Computed values

r2SCAN+U run on Ni3(BO3)2 (001) [Pnnm], Ni termination above 2 O finished: m_loc of the uppermost Ni sites = 1.63 μ_B
r2SCAN run on Fe5Al6 [Immm], (123) surface, ending in Fe2Al3 over Fe finished: m_loc of the uppermost Fe sites = 2.61 μ_B
r2SCAN run on MnCu3 [Pm-3m], (111) surface, ending in MnCu3 over MnCu3 finished: m_loc of the uppermost Mn sites = 4.15 μ_B
r2SCAN+rVV10 run on SrCoP (001) [P4/nmm], Sr termination above P finished: m_loc of the uppermost Co sites = 0.57 μ_B
r2SCAN run on FeCo3Ga2 [P-3m1], (10-11) surface, ending in 0.5 Co (out of 3 Co) over half a plane of Ga, 2.5 Co (out of 3 Co) and Fe2Ga finished: m_loc of the uppermost Co sites = 1.90 μ_B, m_loc of the uppermost Fe sites = 3.01 μ_B
r2SCAN run on monoclinic perovskite BiMnO3 (001) [C2/c], half a layer of Mn termination above O finished: m_loc of the uppermost Mn sites = 3.53 μ_B
r2SCAN run on Ba2Ag(PO4)2 [C2/m], (100) surface, ending in half a plane of Ag over O finished: m_loc of the uppermost Ag sites = 0.33 μ_B
r2SCAN+rVV10 run on Cu(OH)F (100) [P21/c], H termination above F finished: m_loc of the uppermost Cu sites = 0.72 μ_B
r2SCAN run on VIrSi [Pnma], (100) surface, ending in V over Ir finished: m_loc of the uppermost V sites = 2.22 μ_B
r2SCAN run on AgMn4O8 (100) [I4/m], half a layer of Ag termination above O finished: m_loc of the uppermost Mn sites = 3.15 μ_B
r2SCAN run on Na2Mn(NH2)4 (10-1) [P21/c], H termination above H (out of NaNH), NH2 (out of NaN3H3), H, NaN2H (out of NaN3H3), NaN (out of NaNH) and Mn finished: m_loc of the uppermost Mn sites = 3.96 μ_B
r2SCAN+U run on rhombohedral perovskite LaCrO3 (10-11), half a layer of LaO termination above O finished: m_loc of the uppermost Cr sites = 2.21 μ_B
r2SCAN run on Heusler Pd2MnIn (110), Pd2MnIn termination above Pd2MnIn finished: m_loc of the uppermost Mn sites = 4.36 μ_B
r2SCAN run on CuMg(SeO4)2 [P21/c], (10-2) surface, ending in O over half a plane of Cu and O finished: m_loc of the uppermost Cu sites = 0.67 μ_B
r2SCAN run on NpP [Fm-3m], (110) surface, ending in NpP over NpP finished: m_loc of the uppermost Np sites = 3.67 μ_B
r2SCAN run on Fe3Co4Ga (101) [P4/mmm], half a layer of Fe termination above 2 Co finished: m_loc of the uppermost Fe sites = 3.09 μ_B, m_loc of the uppermost Co sites = 1.82 μ_B
r2SCAN+U run on CaCo3(P2O7)2 (10-1) [P21/c], half a layer of O termination above Co, O (out of PO), O, P (out of PO), half a layer of O and O finished: m_loc of the uppermost Co sites = 2.43 μ_B
r2SCAN run on Na2Cu2Si4O11 (01-1) [P-1], Cu termination above NaO finished: m_loc of the uppermost Cu sites = 0.60 μ_B
r2SCAN run on rhombohedral GdOF (0001), F termination above Gd finished: m_loc of the uppermost Gd sites = 6.86 μ_B
r2SCAN run on Sc2Co3Ir (10-11) [R-3m], half a layer of Co termination above Sc finished: m_loc of the uppermost Co sites = 2.01 μ_B
r2SCAN+U run on BaFe4O7 (10-10) [P63/m], BaFe2O4 termination above Fe4O6 finished: m_loc of the uppermost Fe sites = 3.60 μ_B
r2SCAN+U run on Rb3Cr(OH)6 (11-20) [R-3c], 2 Rb termination above 2 O finished: m_loc of the uppermost Cr sites = 2.48 μ_B
r2SCAN run on delafossite YbAgO2 (0001), half a layer of Ag termination above O finished: m_loc of the uppermost Yb sites = 0.90 μ_B
r2SCAN run on CoV2S4 (100) [C2/m], half a layer of Co termination above S finished: m_loc of the uppermost Co sites = 1.87 μ_B, m_loc of the uppermost V sites = 1.47 μ_B
r2SCAN run on EuAuIn4 (001) [Cmcm], half a layer of EuAuIn termination above In finished: m_loc of the uppermost Eu sites = 6.91 μ_B
r2SCAN+U run on Ga2VMoO6 (001) [C2/c], 3 O termination above Ga finished: m_loc of the uppermost V sites = 1.45 μ_B, m_loc of the uppermost Mo sites = 1.48 μ_B
r2SCAN run on Co3In2O8 (110) [C2/m], O termination above O and In finished: m_loc of the uppermost Co sites = 1.79 μ_B
r2SCAN+U run on Sr2Co(BO3)2 (11-2) [C2/m], O termination above O and Sr finished: m_loc of the uppermost Co sites = 2.54 μ_B
r2SCAN run on InV2O5 [Cmcm], (023) surface, ending in O over O, O, O, In and V2O finished: m_loc of the uppermost V sites = 1.33 μ_B
r2SCAN run on EuPdGa3 (001) [Cmcm], half a layer of EuPdGa termination above 2 Ga finished: m_loc of the uppermost Eu sites = 6.85 μ_B
r2SCAN run on VAuGa (100) [P4/nmm], VAuGa termination above VAuGa finished: m_loc of the uppermost V sites = 2.18 μ_B
r2SCAN run on Co4Ir5 (001) [Immm], half a layer of Ir termination above Co2Ir finished: m_loc of the uppermost Co sites = 2.15 μ_B, m_loc of the uppermost Ir sites = 0.54 μ_B